{"formula": "a shorted capacitor of wurtzite Al0.67Sc0.33N (0001) between Pt(111) electrodes", "case": "8 cation planes thick, ordered alloy with zigzag chains of the rarer cation, fcc Pt strained to fit the film, abrupt single-domain model, with Nb in place of the metal of the electrode's first plane at its top interface, polarized toward the top interface", "xc": "r2SCAN+rVV10", "remark": "not checked against measurements; an electrode reconstructed", "shift of the top interface's electron barrier from the unmodified interface's [eV]": -0.54}